DFT results

O-decorated (001) Σ5 twist GB in BCC Mo, 1.01 solute atoms per nm² | GGA-PBEsol (remark: the same calculation in r2SCAN missed its lab check) | energy change on moving the solute from its most stable bulk Mo site to the most stable segregation site (negative if bound): -2.57 eV